DFT results

| Crystal | Space group | Functional | Result |
|---|---|---|---|
| monoclinic Sr$_2$CoGe$_2$ | #12 | DFT (r2SCAN) | mean atomic volume 24.5 Å^3/atom |
| monoclinic KPbFe$_2$Br$_8$ | #12 | r²SCAN+U+rVV10 | K 3p orbital occupancy per atom 6.0; centre of gravity of the occupied K 3p states with respect to the top of the valence band -12.99 eV; Pb 6s orbital occupancy per atom 2.0; centre of gravity of the occupied Pb 6s states with respect to the top of the valence band -7.14 eV; Pb 6p orbital occupancy per atom 1.4; Fe 3d orbital occupancy per atom 6.1 |